{"compound": "Hf0.5Zr0.5O2 in the tetragonal P42/nmc phase with 6.25% gadolinium and 6.25% tantalum substitution on the cation sublattice", "system": "cell and ions relaxed to zero stress, single Hf14Zr14Gd2Ta2O64 SQS cell", "method": "r²SCAN+rVV10", "effective coordination number of Ta": 4.8, "mean bond length around Ta [Å]": 1.954, "effective coordination number of O": 3.2, "mean bond length around O [Å]": 2.138}
{"compound": "P42/nmc-phase Hf0.5Zr0.5O2 whose cation sites are 3.12% Ta and whose anion sites are 1.56% N", "system": "cell and ions relaxed to zero stress, single Zr16Hf15TaO63N SQS cell", "method": "r²SCAN+rVV10", "effective coordination number of Ta": 4.6, "mean bond length around Ta [Å]": 1.958, "effective coordination number of Hf": 6.6, "mean bond length around Hf [Å]": 2.137, "effective coordination number of Zr": 6.7, "mean bond length around Zr [Å]": 2.156}
{"compound": "non-polar orthorhombic (Pbcn) Hf0.5Zr0.5O2 with Sc on 3.12% of the cation sites and Ta on 3.12% of the cation sites", "system": "stress-free, one quasi-random Hf15Zr15ScTaO64 cell", "method": "r²SCAN+rVV10", "effective coordination number of Ta": 5.8, "mean bond length around Ta [Å]": 1.986, "effective coordination number of O": 2.9, "mean bond length around O [Å]": 2.084}
{"compound": "polar orthorhombic (Pca21) Hf0.5Zr0.5O2 with La on 3.12% of the cation sites and Ta on 3.12% of the cation sites", "system": "stress-free, one quasi-random Hf15Zr15LaTaO64 cell", "method": "r²SCAN+rVV10", "effective coordination number of Ta": 6.5, "mean bond length around Ta [Å]": 2.047, "effective coordination number of O": 3.4, "mean bond length around O [Å]": 2.137}
{"compound": "In,Ta co-doped antipolar orthorhombic Pbca Hf0.5Zr0.5O2 with 12.5% In and 12.5% Ta on the cation sites", "system": "cell and ions relaxed to zero stress, single Hf12Zr12In4Ta4O64 SQS cell", "method": "r²SCAN+rVV10", "effective coordination number of Ta": 6.7, "mean bond length around Ta [Å]": 2.047, "effective coordination number of O": 3.4, "mean bond length around O [Å]": 2.129}
{"compound": "monoclinic (P21/c) Hf0.5Zr0.5O2 with Ta on 6.25% of the cation sites and N on 3.12% of the anion sites", "system": "stress-free, one quasi-random Hf15Zr15Ta2O62N2 cell", "method": "r²SCAN+rVV10", "effective coordination number of Ta": 6.5, "mean bond length around Ta [Å]": 2.059, "effective coordination number of Hf": 6.7, "mean bond length around Hf [Å]": 2.128, "effective coordination number of Zr": 6.7, "mean bond length around Zr [Å]": 2.141}
{"compound": "Ta-substituted ZrO2 in the antipolar orthorhombic Pbca structure with 12.5% dopant and 3.12% compensating vacancies, both on the cation sublattice", "system": "cell and ions relaxed to zero stress, single Zr27Ta4O64 SQS cell", "method": "r²SCAN+rVV10", "effective coordination number of Ta": 6.4, "mean bond length around Ta [Å]": 2.039, "effective coordination number of Zr": 6.8, "mean bond length around Zr [Å]": 2.145, "effective coordination number of O": 3.3, "mean bond length around O [Å]": 2.126}